Calculated properties

ωB97M-V/C-PCM//B3LYP-D4 run on oxidation of the Si–Sn bond in the SiGeSn cluster model SiH2(OH)-SnH3 by HO2⁻ in water, extra explicit H2O: 3, etchant: 1 mol/L, reaction type: multistep oxidation (remark: this method missed its lab check) finished: ΔG‡(25 °C, largest rise from reactants or any earlier minimum) = 38.6 kJ/mol, log10 of the reaction rate per bond in 1/s from the Eyring equation at 25 °C with 1 M etchant = 6.0
r²SCAN+rVV10 run on benzaldehyde adsorbed on TiN(111), with a full layer of O in the places of the next N, undissociated, 1.08 molecules/nm² (remark: an idealized termination; a bond of the surface opens) finished: E_def,surf = 1.55 eV, deformation energy of the adsorbate = 0.33 eV, adsorbate-surface interaction energy E_int at the adsorbed geometry = -2.90 eV, nonlocal correlation contribution to the adsorption energy (dispersion) = -0.40 eV
LAK on r²SCAN geometries run on amorphous In-Ga-Zn oxide (In:Ga:Zn = 3:1:2), O atom (bonded to 3 In and 1 Ga; 2.16 Å from the defect) at an O vacancy holding one H (charge +1; as H on metal; the missing O was bonded to 4 In; nearest metals In at 2.0 Å, In at 2.3 Å, In at 2.4 Å, In at 2.4 Å and In at 3.4 Å) (remark: such values missed their lab check; a learned potential made the glass; the structure isn't a minimum in HSE06; includes a lasting rearrangement of the glass) finished: NQCC C_Q for ¹⁷O = 2.58 MHz
r²SCAN ΔSCF on r²SCAN+rVV10 geometries run on pristine RuAl (110) facet, C atom (in C5H5Mg; bonded to H, 2 C and Mg; one of 5 alike) of reacted MgCp2 (split into C5H5Mg (on Al and Ru) and C5H5 (on Ru)), 1.00 nm⁻² coverage (remark: its lab check passed, but had no case like this; other products may be lower; a charge-transfer final state, so the main line may lie higher) finished: C 1s core-level binding energy (CLBE, Fermi-level reference, aligned to one measured peak) = 284.26 eV
r²SCAN+rVV10 with HSE06 band edges + a hydrogenic model with r²SCAN's band mass run on zinc-blende InP in F-43m, Cu in an interstitial position (Cu_i) (remark: a lower state may be missing; less sure for a partly filled d or f shell) finished: E(+/0) - E_VBM = 1.41 eV, E_CBM - E(+/0) = 0.01 eV
DD-RSH-CAM run on ferroelectric orthorhombic HfO2, Pd in an interstitial position (Pd_i) finished: nearest-neighbor Pd-O distance (charge state -4) = 2.12 angstrom
r²SCAN on HSE06 geometries run on InGaZnO4 in P2/m, Se on O's site, Ga and Zn ordered in rows, charge +3, spin 1/2, on the O site with 1 Ga and 3 In at a mean 2.15 Å, about C1 symmetry, nucleus: Zn with 4 O at 1.94 to 2.15 Å, 2.92 Å from the atom with the most spin (remark: this charge is never the stable one; the isotropic part lacks core polarization) finished: isotropic hyperfine coupling constant of ⁶⁷Zn = -5.68 MHz, ⁶⁷Zn anisotropic hyperfine constant b (A∥ = a + 2b) = 0.41 MHz
r2SCAN meta-GGA run on non-crystalline In2O3, O atom (bonded to 4 In; 3.31 Å from the defect) at an O vacancy holding one H (charge +1; as H on metal; the missing O was bonded to 4 In; nearest metals In at 2.0 Å, In at 2.5 Å, In at 2.6 Å, In at 3.0 Å and In at 3.7 Å) (remark: not checked against measurements; a learned potential made the glass; without the cell's charged background, about 0.2 eV higher per unit of positive charge; with the core hole its sign may differ) finished: initial-state ΔBE(O 1s) vs. the O mean in the defect-free film = 0.23 eV, initial-state O 1s core-level binding energy shift relative to the same atom in the defect-free structure = -0.02 eV
ωB97M-V//ωB97X-D3(BJ) run on gaseous MgCl(NH2), name: amidochloromagnesium (remark: not checked against measurements) finished: vertical ionization energy = 9.26 eV, first adiabatic ionization energy = 8.97 eV, vertical electron affinity = 0.08 eV, electron affinity (adiabatic) = 0.49 eV, vertical photodetachment energy of the anion = 1.17 eV
r²SCAN+rVV10 run on Se vacancy with added F near the interface of amorphous HfO2 on monolayer WSe2, distance to interface 1 = 1.6 Å, in 1L-WSe2 (remark: one site in one model; a metastable level in HSE06; the same calculation in HSE06 missed its lab check) finished: (+1/0) charge transition level above the VBM of monolayer WSe2 = 0.72 eV
DLPNO-CCSD(T)/CBS//B3LYP-D4 plus ωB97M-V/SMD solvation run on Si-N cleavage reaction in the SiN_x wet etch by aqueous H3PO4 (model cluster Si(NH2)3-NH2), associative pathway, 3 additional explicit waters, etchant concentration 1 mol/L (remark: this method missed its lab check; the change with temperature is unreliable; ωB97M-V's Si-N barriers are far below those from measured etch rates) finished: log10 of the reaction rate per bond in 1/s from the Eyring equation at 80 °C with 1 M etchant = 6.0, log10 of the reaction rate per bond in 1/s from the Eyring equation at 160 °C with 1 M etchant = 7.3
r²SCAN-D4/SMD//B3LYP-D4 with no outer waters run on aqueous equilibrium [TaO(OH)4(H2O)]⁻ + C4H6O6 ⇌ [Ta(C4H3O6)(OH)3]⁻ + 3 H2O, ligand, in any protonation state: L-tartrate (remark: not checked against measurements, and ωB97M-V/SMD's mean absolute error on binding constants is 8.1 log units) finished: log_10 K (25 °C) = 18.6
rev-vdW-DF2 run on single Sr adatom on a free-standing pristine 1H-NbS2 monolayer, at its adsorption site finished: Bader charge on the Sr atom = 1.51 e, atomic moment of strontium by Hirshfeld analysis = 0.00 Bohr magnetons, total magnetisation = 0 Bohr magnetons, nearest-neighbour Sr–S distance = 2.72 angstrom
ωB97X-D3(BJ) run on pre-reactive complex for gas-phase ligand exchange between IrF6 and Al(CH3)2Cl to form IrClF5 and Al(CH3)2F, total spin 3/2 finished: molar entropy at 298 K and 1 bar referenced to the isolated reactants = -128.0 J/(mol K), net charge of the first reactant fragment from Hirshfeld population analysis = -0.40 e, net spin population (α − β) on the first reactant moiety = 2.01
PBEsol on rescaled r²SCAN geometries run on NiSi2 in Fm-3m, free-standing wire, 1.97 nm across and running along [110],, 89 atoms per unit cell, composition Ni30Si59 (remark: this method missed its lab check on elements' work functions) finished: work function = 4.57 eV
r2SCAN meta-GGA run on NiSi in Pnma, isolated 0.77 nm thick (100) slab, 12 atomic layers thick, terminated on each side by Si 0.87 Å above the next Ni plane before relaxation, ordered top-side N adsorption at 5.4×10¹⁴ atoms/cm² (remark: partly reconstructed from the ideal cut) finished: adsorption height of N relative to the highest film atom = 0.36 angstrom, shortest N(ads)–Si interatomic distance = 1.79 angstrom, shortest N(ads)–Ni interatomic distance = 1.96 angstrom
optB88-vdW//rev-vdW-DF2 run on CH3CH(CH2)CH3 ligand loss, Al(CH3CH(CH2)CH3)(CH2CHCH2)* → Al(CH2CHCH2)* + CH3CH(CH2)CH3*, on the Al/Rh-terminated (110) face of RhAl (remark: the same calculation in rev-vdW-DF2 missed its lab check) finished: energy barrier for the surface reaction from the adsorbed initial state = 0.84 eV
r²SCAN ΔSCF on r²SCAN+rVV10 geometries run on bare Si(100), with buckled dimers (p(2×2)), Si atom (bonded to 4 I) of intact adsorbed SiI4, coverage 0.85 per nm² (remark: not checked against measurements; at best metastable, as a reacted form is lower; less sure, as electrons probably drifted into a level that the hole pulls down) finished: shift in Si 2p3/2 core ionisation energy relative to silicon attached to 4 I in SiI4 gas = -1.88 eV, Si 2p3/2 final-state shift (screening part only) vs. Si bonded to 4 I in SiI4(g) = -2.31 eV
ωB97M-V//ωB97X-D3(BJ) run on electron-impact ion-pair formation from gas-phase SeO2Br giving SeO2⁺ and Br⁻ (remark: not checked against measurements) finished: 0 K thermochemical threshold energy = 8.41 eV
r²SCAN+rVV10 run on Y in place of Hf paired with a vacancy of O at the 180° domain wall on (100) in polar orthorhombic (Pca21) Hf0.5Zr0.5O2, with the tetragonal pattern kept and the polar layers in register, cations ordered in planes that alternate along c, charge +1, defect at (0, 0, 0) and (0.25, -0.25, 0.25) of the non-polar parent's cell, 3-fold O site, one defect per 51 Å² of wall (remark: the defect changes its form as the wall passes) finished: min. Y bond length (most stable DW site) = 2.20 angstrom, QTAIM (Bader) net charge of Y at its lowest-energy position at the domain wall = 2.24 e, min. Y bond length (preferred domain) = 2.10 angstrom, Bader charge of Y in its preferred domain = 2.22 e
harmonic transition-state theory on rev-vdW-DF2 run on the reaction CHCHCCCHO* → CCCHO* + C2H2* on Mo(321) (remark: this method missed its lab check on barriers) finished: log10(kf/s⁻¹) at 200 °C = 7.2, log10(kf/s⁻¹) at 300 °C = 8.2, log10(kf/s⁻¹) at 400 °C = 8.9, log10 of the site-normalized backward rate constant in s⁻¹ at unit coverages, 300 °C = 1.4
ωB97M-V//ωB97X-D3(BJ) run on gaseous WF4(OiPr), name: tetrafluoro(isopropoxo)tungsten (remark: not checked against measurements) finished: first adiabatic ionization energy = 7.68 eV
r²SCAN ΔSCF on r²SCAN+rVV10 geometries run on bare CoSi2(111), ending in a Si-Co-Si trilayer, C atom (bonded to 3 H and Pt; 5.5 Å above the adsorbate-free surface's top heavy atom; one of 2 alike) of intact adsorbed Pt(MeCp)Me3, coverage 0.91 per nm² (remark: its lab check passed, but had no case like this; a charge-transfer final state, so the main line may lie higher) finished: C 1s core-level binding energy (CLBE, Fermi-level reference, aligned to one measured peak) = 284.28 eV
HSE06 on r²SCAN geometries run on amorphous phase of In-Ga-Zn-O with 1:2:1 cation stoichiometry, O atom (bonded to 1 In, 1 Ga and 1 Zn; 2.84 Å from the defect) at an O vacancy holding two H (charge +2; as one H on metal and a hydroxyl; the missing O was bonded to 1 In, 2 Ga and 1 Zn; nearest metals Ga at 1.7 Å, Ga at 2.2 Å, In at 2.4 Å, Zn at 2.5 Å and Zn at 3.6 Å) (remark: such values missed their lab check; a learned potential made the glass) finished: NQCC C_Q for ¹⁷O = 5.08 MHz
r²SCAN+rVV10 run on wurtzite Al0.83Sc0.17N doped with 8.33% La on the cation sites, zero pressure, single Al36Sc8La4N48 SQS realization, lowest switching path found with all atoms free to move independently, 48 f.u. finished: volume per cation site (TS) = 23.88 Å^3, c/a ratio at the transition state = 1.593, computed bandgap energy (at the transition state) = 2.74 eV
transition-state theory on optB88-vdW//r²SCAN+rVV10 run on bare Ru(0001) surface, tricarbonyl(trimethylenemethane)ruthenium adsorbed on a full inhibitor layer of butanethiol (bound by BuSH → C4H9S* + ½ H2; 5.7 per nm²), supercell area 1.57 nm², p_gas = 10 Pa (remark: not checked against measurements; with estimated vibrations) finished: log10(θ) at adsorption-desorption equilibrium for the intact molecule, 250 °C, reactions ignored = -9.6
HSE06 on r²SCAN+rVV10 geometries run on Al-doped polar orthorhombic ZrO2 (Pca2₁) with Al on 6.25% of cation sites and charge-compensating vacancies on 1.56% of O sites, lattice-matched to the polar phase's (111) plane under 0% biaxial strain, own minimum-energy orientation, cation disorder from a single Zr30Al2O63 SQS (remark: not checked against measurements) finished: computed bandgap energy (counting any defect levels) = 5.16 eV
LC-ωPBE-D3(BJ)/SMD//B3LYP-D4 with no outer waters run on complexation reaction [B(OH)3] + H4SiO4 ⇌ [B(H3SiO4)(OH)2] + H2O in aqueous medium, ligand, in any protonation state: silicate (remark: not checked against measurements, and ωB97M-V/SMD's mean absolute error on binding constants is 8.1 log units) finished: log_10 K (25 °C) = -1.6
LAK on r²SCAN geometries run on amorphous phase of In-Ga-Zn-O with 3:2:1 cation stoichiometry, H atom (neighbours In at 1.94 Å (which has 5 O), Ga at 2.05 Å (5 O), In at 2.29 Å (5 O); nearest O at 2.59 and 2.61 Å) at an O vacancy holding one H (charge -1; as H on metal; the missing O was bonded to 3 In and 1 Ga; nearest metals Ga at 2.0 Å, In at 2.3 Å, In at 2.3 Å, In at 2.8 Å and Zn at 3.5 Å) (remark: such values missed their lab check, which had only other elements; a learned potential made the glass; it may ionize in a larger cell; metals trap two of the electrons, and in HSE06 such forms are almost never as stable as charge +1; includes a lasting rearrangement of the glass) finished: NQCC C_Q for ²H = 0.024 MHz, electric field gradient asymmetry parameter = 0.53
PBE0-D3(BJ)//ωB97X-D3(BJ) run on product complex (PC) for the ligand exchange NbCl5(g) + AlH(CH3)2(g) → NbHCl4(g) + Al(CH3)2Cl(g), singlet spin state (remark: not checked against measurements) finished: enthalpy relative to the separated reactants at 298 K = -139.9 kJ/mol
PBEsol + a Boltzmann size-effect model run on LuOs2Si2 in I4/mmm, averaged over orientations, single crystal with fully diffuse surfaces (remark: not checked against measurements; its bulk resistivity comes from a calculation that missed its lab check) finished: square-wire resistivity at 295 K and 5 nm linewidth = 39.3 micro-ohm cm, square-wire resistivity at 295 K and 10 nm linewidth = 27.8 micro-ohm cm, square-wire resistivity at 295 K and 20 nm linewidth = 22.1 micro-ohm cm, square-wire resistivity at 295 K and 50 nm linewidth = 18.9 micro-ohm cm
ωB97M-V//ωB97X-D3(BJ) run on removal of NH2 from gaseous NiCl(NH2) to leave NiCl (remark: not checked against measurements; an electronic state is unsure) finished: ΔE_diss(0 K) = 3.04 eV